First-principles data

[r2SCAN molecular dynamics] β-Si3N4(10-10), initially bare, with 2 N replaced by 3 O at 3.0 per nm², recoil ejection of SiO3 from the surface, E_kick = 27.13 eV away from the surface along its normal, on SiO3 as a whole incl. bridging ligands, single run, 1 Si-N and 3 O-Si anchoring bonds, Si 1.04 Å below the topmost atom, 1.32 nm² cell, 0 K: potential energy change at 6.58 fs = 3.71 eV, potential energy change at 13.52 fs = 8.74 eV, potential energy change at 22.25 fs = 12.47 eV, potential energy change at 31.61 fs = 14.19 eV, potential energy change at 42.15 fs = 14.60 eV, potential energy change at 52.75 fs = 15.10 eV
[r2SCAN molecular dynamics] clean TiN(100), one impact of a neutral 5 eV O atom, normal incidence, on a line 1.08 Å from N at the top and 1.12 Å from Ti 0.2 Å below the top, slab at 0 K, depth measured down from the highest host atom, negative above it (remark: the total energy wasn't well conserved; one trajectory, not a mean): potential energy change at 1.1 fs = -0.43 eV, potential energy change at 8.7 fs = -1.62 eV, potential energy change at 15.5 fs = -3.35 eV, potential energy change at 23.1 fs = 1.04 eV, potential energy change at 24.1 fs = 1.75 eV, potential energy change at 34.8 fs = -1.71 eV